First-principles data

In2BP3O12 (space group P63/m), (0001) surface | r2SCAN | E_surf: 0.83 J/m^2